DFT results

Y3As2S (Immm) / r2SCAN meta-GGA / calculated band gap: 0.00 eV
La2O6S (I-42m) / HSE06 hybrid DFT / calculated band gap: 6.73 eV [experiment: La2O6S (monoclinic, C2/c): band gap = 5.3 eV]